La2MnTiO6 (P21/c) (at 600 K) was studied in r²SCAN+U, where its cubic forces at classical thermal displacements percent of harmonic equals 21, its four phonon percent of heat carrying phonons scattering equals 11 and its tunnelling percent of conductivity equals 33.